| formula | symmetry | system | functional | remark | result |
|---|---|---|---|---|---|
| In-Ga-Zn oxide (amorphous, 10:1:1 metal atomic ratio) | - | In atom (with a share of the trapped electrons; neighbours O at 2.11, 2.15, 2.16 and 2.16 Å; nearest metal In at 3.05 Å; 1.97 Å from the defect) at an O vacancy (charge 0; the missing O was bonded to 4 In; nearest metals In at 2.0 Å, In at 2.0 Å, In at 2.5 Å, In at 3.0 Å and Zn at 3.4 Å) | LAK ΔSCF on r2SCAN geometries | not checked against measurements; a learned potential made the glass; it may ionize in a larger cell | core-level In 3d binding-energy shift (relative to its element's mean in the defect-free film) -0.60 eV |
| bare NiAl(110) | - | tetrakis(dimethylamido)hafnium adsorbed on a full inhibitor layer of aniline (bound by aniline → C6H6N* + ½ H2; 4.3 per nm²), 0.92 nm² cell | rev-vdW-DF2//r2SCAN+rVV10 | not checked against measurements | molecular adsorption energy (negative if bound) -0.68 eV |
| gaseous SeMe⁺ | - | triplet, cation of: methylselenium | PBE0-D3(BJ)//ωB97X-D3(BJ) | the singlet is spin-contaminated, so the true gap is probably about twice this | electronic energy of the singlet relative to the triplet 0.40 eV |
| In-Ga-Zn oxide (amorphous, 1:3:2 metal atomic ratio) | - | Ga atom (bonded to 4 O at 1.80 to 1.89 Å) (the 3rd highest in coupling of 4 such), undefected host, quenched structure no. 4 | r2SCAN with semicore states | such values missed their lab check; a learned potential made the glass | quadrupole coupling C_Q of ⁷¹Ga -20.0 MHz |
| amorphous-phase InGaZnO4 | - | In atom (bonded to 6 O; 2.81 Å from the defect) at interstitial H (charge -1; as H on metal; nearest metals Ga at 1.6 Å, In at 2.5 Å, In at 2.8 Å, In at 3.1 Å and Ga at 3.2 Å) | HSE06 on r2SCAN geometries | such values missed their lab check, which had only other elements; a learned potential made the glass; usually not the lowest form at this charge | quadrupole coupling C_Q of ¹¹⁵In 178 MHz |
| monoclinic (P21/c) ZrO2 with Ti on 12.5% of the cation sites | - | stress-free, one quasi-random Zr28Ti4O64 cell | r2SCAN+rVV10 | - | mean Bader charge of Ti 2.35 e; mean Bader charge of Zr 2.68 e; mean Bader charge of O -1.32 e |
| wurtzite ZnO | P63mc | S on O's site next to Sn on Zn's site, charge +2, C3v symmetry, local vibrational mode: the highest of 2 found about its light atoms, mainly a stretch of Sn-S, in a phonon gap | PBEsol at r2SCAN's lattice | its lab check passed, but had no case like this; further local modes may be missing | harmonic wavenumber 331 cm-1 |
| gas-phase reaction HfI4 + SiH3OSiOSiH3 → Hf(SiI(OSiH3)2)I3 | - | second reactant: a molecular model of a twofold Si, which is a silylene; surface modeled: silica | ωB97M-V on a saddle from the learned potential OrbMol-v2 | not checked against measurements; DFT didn't confirm this saddle | transition-state electronic energy relative to the separated reactants (singlet path) -73.8 kJ/mol |
| amorphous In-Ga-Zn oxide (In:Ga:Zn = 2:3:1) | - | O atom (bonded to 2 Ga and 1 Zn; to 1 In, 2 Ga and 1 Zn without the defect; 3.46 Å from the defect) at interstitial H (charge -1; as a hydroxyl; nearest metals Zn at 2.5 Å, Ga at 2.5 Å, Ga at 2.6 Å, Ga at 2.8 Å and Ga at 3.2 Å) | r2SCAN | not checked against measurements; a learned potential made the glass; metals trap two of the electrons, and in HSE06 such forms are almost never as stable as charge +1; without the cell's charged background, about 0.2 eV higher per unit of positive charge; with the core hole its sign may differ | initial-state O 1s binding-energy shift (relative to its element's mean in the defect-free film) -0.04 eV; initial-state O 1s binding-energy shift (relative to the same atom without the defect) -0.13 eV |
| dissociation of cyclo[CH(SiH3)CHCHCHCH]* into cyclo[CH(SiH2)CHCHCHCH]* and H* on the Si-terminated (112) surface of tetragonal MoSi2 | - | - | rev-vdW-DF2 | this method missed its lab check | activation barrier from the adsorbed reactant 1.12 eV; energy of the transition state relative to the gas-phase reactant -0.59 eV |
| hydrogen interstitial close to the amorphous Al2O3/amorphous InGaZn4O7 interface | - | distance to interface 1 = 3.9 Å, in a-Al2O3, CN(O) = 1 at q = +1, CN(Al) = 2 at q = -1 | r2SCAN | one site in one model; shallow levels aren't counted | stable charge across the gap of amorphous InGaZn4O7 1 e |
| an adlayer of atomic I on Sc/Si-terminated ScSi(010) (axes c < a < b) | - | 1.16 nm² cell | harmonic free energies on r2SCAN+rVV10//rev-vdW-DF2 | not checked against measurements; rough, and ignores reactions | equilibrium coverage (200 °C, under 10 Pa of I2) 6.9 per nm²; equilibrium coverage (300 °C, under 10 Pa of I2) 6.9 per nm²; equilibrium coverage (400 °C, under 10 Pa of I2) 6.9 per nm² |